DFT results

1. ferruccite (NaBF4) (space group Cmcm), (0 0 1) face, 3.4 Å thick: DFT (r2SCAN) E_surf 0.20 J m⁻²
2. TiNbSi4 (space group Amm2), (0 1 0) face, 5.3 Å thick: SevenNet-0 (machine-learned potential) E_surf 1.73 J m⁻²